DFT (r2SCAN) run on K2Zn2ThSe3S2 (#63) finished: E_f = -1.47 eV atom⁻¹
DFT (r2SCAN) run on Zn4Ta2O9 (#60) finished: E_f = -2.30 eV atom⁻¹
hybrid DFT (HSE06) run on CaB2O4 (#4) finished: E_f = -2.79 eV atom⁻¹; vs lab value: CaB2O4 (Pbcn): formation enthalpy -2030.9 kJ/mol, or -3.007 eV/atom (single crystal, 298 K)
r2SCAN+U run on Mn8Sb16O33 (#1) finished: E_f = -1.65 eV atom⁻¹
DFT (r2SCAN) run on hexagonal Mn3Ge (P63/mmc) finished: E_f = -0.12 eV atom⁻¹
r2SCAN+rVV10 run on CePa3C4 (#123) finished: E_f = -0.48 eV atom⁻¹
hybrid DFT (HSE06) run on α-quartz GeO2 (P3121) finished: E_f = -1.68 eV atom⁻¹; vs lab value: formation enthalpy -551 kJ/mol (hexagonal, 298 K)
DFT (r2SCAN) run on La3Nb4C7 (#71), treated as non-magnetic finished: E_f = -0.44 eV atom⁻¹
DFT (r2SCAN) run on Zn3Ga4Al3Ge3N13 (P63) finished: E_f = -0.70 eV atom⁻¹
DFT (r2SCAN) run on Tm2Ru3Ge5 (#72) finished: E_f = -0.66 eV atom⁻¹
r2SCAN+rVV10 run on Bi4Sb3Br21 (R3) finished: E_f = -0.71 eV atom⁻¹
r2SCAN+rVV10 run on Cu2InGaTe2Se2 (#5) finished: E_f = -0.41 eV atom⁻¹